Calculated properties

Calculations on rutile SnO2 (P42/mnm) with DFT (PBEsol) yield a frequency of the lowest Γ-point optical mode (negative values denote imaginary frequencies) of 103.0 cm⁻¹.
Calculations on Lu₂Sc₂Si₃ (#187) (under 8 GPa) with DFT (PBEsol) yield a N(E) within ~0.2 eV of EF of 0.606 states/eV per atom.
Calculations on Pb₂AsNbO₆ (#25) with mBJ yield an electron band mass of 1.66 m0.
Calculations on Tm₃Mn₄Si₄ (#71) with DFT (PBE) yield a lattice constant a of 3.999 Å, a unit-cell edge length b of 6.811 Å and a c lattice constant of 13.29 Å.
With LDA+U, we obtain for K2NiF4 (I4/mmm) (+1.12% shear strain between [100] and [001]) a calculated Eg of 4.36 eV.
With DFT (PBEsol), we obtain for W3MoSi8 (C2/m) (-0.75% uniaxial strain along [010]) a longest Si–neighbour distance in the first coordination sphere of 2.621 Å and a mean transverse normal strain of 0.146 %.
With vdW-DF2, we obtain for Ni4TiSiO8 (F-43m) a largest local magnetic moment (spin contribution) of 1.554 μB.
With DFT (PBE), we obtain for MgHg₂S₃ (#31) (remark: doubtful: it includes the strain energy of another functional's geometry) a heat of formation of -0.59 eV atom⁻¹.
Calculations on trigonal Te (P3121) with PBE+SOC yield a calculated Eg of 0.00 eV. Experimentally, it has a band gap of 0.34 eV (hexagonal).
Calculations on TaOS (#65) with DFT (PBEsol) yield a crystallographic density Dx of 8.390 g/cc, a mean nearest-neighbour (NN) spacing of 2.170 Å, a lattice constant a of 6.713 Å, a unit-cell edge length b of 8.508 Å, a c lattice constant of 3.174 Å and a mean first-shell distance ⟨R⟩ for the Ta site of 2.051 Å.
Calculations on Sn₅S₂SeTe₂ (#107) with MACE-MPA-0 (machine-learned potential) (remark: without LO-TO splitting) yield a top zone-centre optical mode of 219 cm⁻¹.
With MACE-MPA-0 (machine-learned potential), we obtain for an atomically thin sheet of Hf₂V₂S₃Se₅ a heat of formation of -1.08 eV atom⁻¹.